Calculated properties

compound; symmetry; functional; result
Ru2TeSe3; P21; GGA-PBEsol; "mean Te–neighbor distance (4 nearest neighbors) 2.570 Å; mean Se–neighbor distance (4 nearest neighbors) 2.512 Å"
CaY2Te2Se2; P2/m; GGA-PBEsol; "mean Te–neighbor distance (4 nearest neighbors) 3.087 Å; mean Se–neighbor distance (4 nearest neighbors) 2.840 Å"
Ge2BiSbTe2Se3; Cm, No. 8; GGA-PBEsol; "mean Te–neighbor distance (4 nearest neighbors) 2.964 Å; mean Se–neighbor distance (4 nearest neighbors) 2.831 Å"
Zn6Te2S3Se; Pmm2, No. 25; GGA-PBEsol; mean Te–neighbor distance (4 nearest neighbors) 2.577 Å
Li2Ga2Te3Se; Fmm2; GGA-PBEsol; mean Te–neighbor distance (4 nearest neighbors) 2.667 Å